DFT results

r²SCAN run on monoclinic HfO2 (P21/c), Sn on Hf's site next to a vacancy of O, on the O site with 3 Hf neighbours at a mean 2.08 Å, net spin 0 μB at charge +2 and 1 μB at charge +1, in a metastable form at charge +1 (remark: one charge is never the lowest (negative U)) finished: mass-weighted displacement ΔQ between the charge states (+2/+1) = 3.94 amu^½ Å, largest displacement of an atom between the charge states (+2/+1) = 0.41 Å